Within r²SCAN+U, Cu2NiSiO5 (space group C2/m) is found to have a Ni-site V<sub>zz</sub> of 3.98 ×10²¹ V/m², an EFG asymmetry parameter η at the Ni site of 0.10, an unsigned quadrupole coupling constant (QCC) of Ni of 15.6 MHz, a highest-frequency Ni NQR line of 7.81 MHz, a Si-site V<sub>zz</sub> of -2.34 ×10²¹ V/m² and an EFG asymmetry parameter η at the Si site of 0.76.